Computed values

Crystal, Symmetry, Case, Method, Remark, Isotropic ⁶⁷Zn hyperfine coupling a [MHz], Axial ⁶⁷Zn hyperfine coupling b (A∥ = a + 2b) [MHz]
InGaZnO4, P2/m, "Se on O's site, Ga and Zn ordered in rows, charge +1, spin 1/2, on the O site with 2 Ga and 2 Zn at a mean 2.03 Å, about Cs symmetry, nucleus: Zn with 4 O at 1.90 to 2.03 Å and 1 Se at 2.51 Å, 2.51 Å from the atom with the most spin", DD-PBE0 on HSE06 geometries, this charge is never the stable one; the isotropic part lacks core polarization, -23.8, 5.34
wurtzite ZnO, P63mc, "F on O's site next to a vacancy of Zn, charge 0, spin 1/2, about C1 symmetry, nucleus: Zn with 4 O at 1.94 to 2.00 Å, 2.0 Å from the atom with the most spin, the lower in isotropic coupling's size of 2 such", HSE06 hybrid DFT, the isotropic part lacks core polarization, -18.1, -1.68